DFT results

gas-phase ion-pair formation e⁻ + Mg(OMe)2 → Mg(OMe)⁺ + OCH3⁻ + e⁻ by CCSD(T)//ωB97X-D3(BJ) (remark: not checked against measurements) -> Eth (thermochemical, 0 K) 9.95 eV
H⁻ production by DEA to gas-phase BH(NH3) with B(NH3) as the neutral fragment by B2GP-PLYP-D3(BJ)//ωB97X-D3(BJ) (remark: not checked against measurements; a ground state's spin is unsure) -> Eth (thermochemical, 0 K) 3.04 eV
F⁻ production by DEA to gas-phase GaHFCl with GaHCl as the neutral fragment by CCSD(T)//ωB97X-D3(BJ) (remark: not checked against measurements) -> Eth (thermochemical, 0 K) 2.19 eV
ZrHF⁻ formation by electron attachment to gas-phase ZrHF2 with loss of a neutral fluorine atom by CCSD(T)//ωB97X-D3(BJ) (remark: not checked against measurements; spin-contaminated) -> Eth (thermochemical, 0 K) 6.03 eV
gas-phase dissociative electron attachment e⁻ + MoO2(OiPr) → MoO(OiPr)⁻ + O by PBE0-D3(BJ)//ωB97X-D3(BJ) (remark: not checked against measurements) -> Eth (thermochemical, 0 K) 5.37 eV
the gas-phase dissociative ionization e⁻ + WH2F2 → WH2F⁺ + F + 2 e⁻ by CCSD(T)//ωB97X-D3(BJ) (remark: not checked against measurements; a ground state's spin is unsure) -> Eth (thermochemical, 0 K) 14.28 eV
gas-phase dissociative electron attachment e⁻ + InMe2(SMe) → InMe(SMe) + CH3⁻ by PBE0-D3(BJ)//ωB97X-D3(BJ) (remark: not checked against measurements) -> Eth (thermochemical, 0 K) 2.63 eV
the gas-phase dissociative ionization e⁻ + RuF(OH) → Ru(OH)⁺ + F + 2 e⁻ by ωB97M-V//ωB97X-D3(BJ) (remark: not checked against measurements) -> Eth (thermochemical, 0 K) 12.72 eV
dissociative ionization of gaseous AuCl(NH3) to AuCl⁺ + NH3 + 2e⁻ by electron impact by CCSD(T)//ωB97X-D3(BJ) (remark: not checked against measurements) -> Eth (thermochemical, 0 K) 12.39 eV
gas-phase dissociative ionization e⁻ + Mn(allyl)2 → Mn(allyl) + allyl⁺ + 2 e⁻ by r2SCAN-D4//ωB97X-D3(BJ) (remark: not checked against measurements; a ground state's spin is unsure) -> Eth (thermochemical, 0 K) 10.56 eV
gas-phase dissociative ionization e⁻ + GaF3(SMe2) → GaF3 + Me2S⁺ + 2 e⁻ by ωB97M-V//ωB97X-D3(BJ) (remark: not checked against measurements) -> Eth (thermochemical, 0 K) 9.89 eV
dissociative attachment of a free electron to an isolated CCl molecule to form C⁻ and Cl by PBE0-D3(BJ)//ωB97X-D3(BJ) (remark: not checked against measurements) -> Eth (thermochemical, 0 K) 2.90 eV